At the LAK on r²SCAN geometries level, an O atom (bonded to 2 In and 1 Ga; 2.93 Å from the defect) at an O vacancy (charge 0; the missing O was bonded to 2 In and 2 Ga; nearest metals In at 1.6 Å, Ga at 2.0 Å, Ga at 2.4 Å, In at 2.6 Å and Zn at 2.9 Å) in amorphous InGaZnO4 (remark: such values missed their lab check; a learned potential made the glass) shows a ¹⁷O quadrupole coupling C_Q (eQV_zz/h) of 3.97 MHz.